## three-coordinated Si defect (2 × Si, 1 × O neighbors) near the interface of Si(001) with SiO2, 1.3 Å from interface 1 on the Si side
hybrid DFT (HSE06) results
remark: one site in one model; one charge is only metastable; this method failed its lab check
0/-1 CTL with respect to the VBM of Si: 1.22 eV
trap depth below the Si conduction band, 0/-1 transition: -0.10 eV
E_t − E_v (0/-1), a-SiO2: 4.82 eV
CTL (0/-1) depth below the a-SiO2 CBM: 2.65 eV

## interstitial H near the interface of HfO2/SiO2 on Si(110), 2.7 Å into the amorphous SiO2 from interface 3, the second interface of SiO2 with HfO2, bonded to 1 O at charge +1, bonded to 1 Hf at charge -1
HISS results
remark: one site in one model; its depth differs with its charge; the same calculation in HSE06 missed its lab check
+1/-1 CTL with respect to the VBM of Si: 1.25 eV

## near-interface N-Si2 dangling bond in the Si4O5N2/Si(001) system, at a depth of 4.5 Å in amorphous Si4O5N2 from interface 2
TASK results
remark: one site in one model; one charge is only metastable; the same calculation in HSE06 missed its lab check
0/-1 CTL with respect to the VBM of Si: -0.77 eV